Computed values

| crystal | symmetry | system | theory | remark | result | experiment |
|---|---|---|---|---|---|---|
| NbTaAsP(010) surface | Imm2 | slab thickness = 10.2 Å | PBEsol | - | density of states within about 0.2 eV of the Fermi level 0.564 states/eV per atom | - |
| Fe2GaN | P21 | (100) surface, 12.2 Å film | PBE | doubtful | density of states within about 0.2 eV of the Fermi level 0.668 states/eV per atom; spin polarisation near the Fermi level -39.98 %; largest spin moment on one atom 2.355 μB | - |
| Pt2Ge3 | Pnma | (100) surface, 8.2 Å film | PBEsol | - | density of states within about 0.2 eV of the Fermi level 0.594 states/eV per atom | - |
| TiHfN2 | P4/mmm | - | PW91 | - | density of states within about 0.2 eV of the Fermi level 0.411 states/eV per atom; mean Fermi velocity 7.296 10⁵ m/s | - |
| Al2RhCo(110) surface | P4/mmm | slab thickness = 6.2 Å | PBE | - | density of states within about 0.2 eV of the Fermi level 0.560 states/eV per atom; spin polarisation near the Fermi level -18.64 %; largest spin moment on one atom 0.456 μB | - |
| B1 CdO(001) surface | - | slab thickness = 18.8 Å | PBEsol | - | density of states within about 0.2 eV of the Fermi level 0.212 states/eV per atom | - |
| Si3C2Ge(100) surface | Imm2 | slab thickness = 4.9 Å | r2SCAN | - | density of states within about 0.2 eV of the Fermi level 0.482 states/eV per atom | - |
| SnAuNi2(001) surface | Cmcm | slab thickness = 8.6 Å | PBEsol | - | density of states within about 0.2 eV of the Fermi level 0.693 states/eV per atom | - |
| L12 FePd3 | - | - | r2SCAN | - | density of states within about 0.2 eV of the Fermi level 0.586 states/eV per atom; spin polarisation near the Fermi level -52.73 %; largest spin moment on one atom 3.480 μB | ordered moment 2.86 μB (for Fe, ordered alloy, neutron diffraction) |
| FeB-type TiSi(100) surface | - | slab thickness = 6.5 Å | PBE | doubtful | density of states within about 0.2 eV of the Fermi level 0.567 states/eV per atom | - |
| eta-Hf3N2(11-20) surface | - | slab thickness = 8.0 Å | r2SCAN | - | density of states within about 0.2 eV of the Fermi level 0.552 states/eV per atom | - |
| AlGa | R-3m | - | PBE+D3 | - | density of states within about 0.2 eV of the Fermi level 0.407 states/eV per atom; mean Fermi velocity 14.15 10⁵ m/s | - |
| Re3Co | P63/mmc | (10-10) surface, 13.8 Å film | PBE | - | density of states within about 0.2 eV of the Fermi level 0.926 states/eV per atom | - |
| WC-type TaN | - | - | WC | - | density of states within about 0.2 eV of the Fermi level 0.035 states/eV per atom | - |
| VScNO | R3m | - | PBE | doubtful | density of states within about 0.2 eV of the Fermi level 0.585 states/eV per atom; mean Fermi velocity 3.304 10⁵ m/s | - |
| NiPtSi2 | Pmn2_1 | - | LDA | - | density of states within about 0.2 eV of the Fermi level 0.252 states/eV per atom | - |